First-principles data

Formula; Space group; System; Theory; Surface energy [J/m²]
MgSbF5; P21/c; (001) surface; r2SCAN; 0.45